Calculated properties

Task: estimate the mTASK result for wurtzite MgS (space group P63mc).
Answer: calculated band gap 6.85 eV

Task: estimate the LDA result for tetragonal FeRuSi<sub>4</sub> (space group P4/mmm, #123) (superlattice, 1/1 stacking).
Answer: ΔE<sub>f</sub> -0.45 eV atom⁻¹

Task: estimate the r²SCAN result for tetragonal ordered NaSrZn<sub>0.5</sub>Hg<sub>0.5</sub>Bi (space group P-4m2, #115) (superlattice, 3/3 stacking).
Answer: hole effective mass (harmonic mean over directions) 0.230 m_e

Q: What does PBEsol give for tetragonal HfFeIr<sub>2</sub>Co<sub>2</sub>Ga<sub>2</sub> (space group P-4m2, #115)?
A: The mean atomic volume is 13.4 Å^3/atom.

Q: What does SG4 give for orthorhombic TaCoIr (space group Pmmm, #47) (superlattice, 1/1 stacking)?
A: The calculated band gap is 0.00 eV.

Task: estimate the rigid-ion Morse (force field) result for orthorhombic ordered SrSi<sub>0.5</sub>Ge<sub>0.5</sub>O<sub>3</sub> (space group Pmma, #51) (superlattice, 2/2 stacking).
Answer: bulk modulus K 207 GPa

Task: estimate the r²SCAN result for HfRh2As2 (space group P-3m1).
Answer: calculated band gap 0.00 eV

Q: What does HSE06 give for cubic LiMgYAg (space group F-43m, #216) (superlattice, 1/1 stacking)?
A: The ΔE<sub>f</sub> is -0.06 eV atom⁻¹.

Q: What does r²SCAN give for rhombohedral ordered ScTe<sub>0.5</sub>Se<sub>0.5</sub> (space group R3m, #160)?
A: The electronic density of states near the Fermi level (within about 0.4 eV) is 0.451 states/eV per atom.

Q: What does r²SCAN+D3(BJ) give for cubic K<sub>2</sub>InCuCl<sub>6</sub> (space group Fm-3m, #225) (remark: doubtful: the gap is so narrow that the bands may be crossed or inverted)?
A: The calculated band gap is 0.11 eV.

Task: estimate the r²SCAN result for hexagonal CaRu<sub>2</sub>Ni<sub>3</sub> (space group P6/mmm, #191).
Answer: mean atomic volume 15.0 Å^3/atom

Q: What does r²SCAN give for orthorhombic ordered Mo<sub>0.5</sub>W<sub>0.5</sub>Co<sub>4</sub>Pt (space group Pmn2<sub>1</sub>, #31) (superlattice, 2/2 stacking) (remark: doubtful)?
A: The net magnetic moment μ is 1.02 μ_B/atom.

Q: What does HSE06 give for orthorhombic Pb<sub>2</sub>CdS<sub>3</sub> (space group Immm, #71)?
A: The length of lattice vector a is 4.055 Å, the length of lattice vector b is 5.895 Å, the c-axis lattice parameter is 12.29 Å, the density ρ is 7.041 g/cm3, the average nearest-neighbour interatomic distance is 2.800 Å and the avg. distance from S to its 6 NNs is 2.908 Å.

Task: estimate the OFR2 result for rhombohedral W<sub>2</sub>Pd<sub>4</sub>CdAu (space group R-3m, #166) (superlattice, 1/1 stacking).
Answer: calculated band gap 0.00 eV

Q: What does PET-OMat-S (machine-learned potential) give for hexagonal TiMoMgC (space group P6<sub>3</sub>mc, #186)?
A: The ΔE<sub>f</sub> is -0.28 eV atom⁻¹.

Task: estimate the rMS-RPBEl result for rhombohedral Sc<sub>2</sub>AsS (space group R-3m, #166).
Answer: electronic density of states near the Fermi level (within about 0.4 eV) 0.369 states/eV per atom

Q: What does PBEsol+DMFT give for hexagonal Cr<sub>3</sub>N (space group P6<sub>3</sub>22, #182)?
A: The calculated band gap is 0.00 eV.

Task: estimate the MACE-MPA-0 (machine-learned potential) result for orthorhombic Ni<sub>4</sub>Au (space group Immm, #71).
Answer: bulk modulus K 178 GPa

Task: estimate the MS-PBEl result for hexagonal TaMoC<sub>2</sub> (space group P-6m2, #187) (superlattice, 2/2 stacking) (remark: doubtful: it includes the strain energy of another functional's geometry).
Answer: ΔE<sub>f</sub> -0.13 eV atom⁻¹

Task: estimate the r²SCAN result for monoclinic Ni<sub>6</sub>CuAu (space group P2/m, #10) (superlattice, 1/1 stacking).
Answer: electronic density of states near the Fermi level (within about 0.4 eV) 1.014 states/eV per atom, near-E<sub>F</sub> spin polarization -67.73 % and largest on-site spin moment 0.684 μ_B

Q: What does BLYP give for tetragonal Cr<sub>4</sub>BC (space group P4/nbm, #125) (superlattice, 1/1 stacking)?
A: The calculated band gap is 0.00 eV.

Task: estimate the PBEsol+DMFT result for cubic Cr<sub>3</sub>Co (space group Pm-3n, #223).
Answer: largest paramagnetic-state d-shell local moment at long times 0.362 μ_B, largest unscreened (instantaneous) d-shell local moment 2.012 μ_B and quasiparticle mass enhancement 1.486

Q: What does LDA give for an ultrathin sheet of InSb<sub>2</sub>Se (two monolayers in the same orientation, antimony above antimony) (remark: doubtful)?
A: The electron work function is 5.30 eV.

Q: What does PBEsol give for Cr3Si-type Ta<sub>3</sub>Pt?
A: The mean atomic volume is 16.9 Å^3/atom.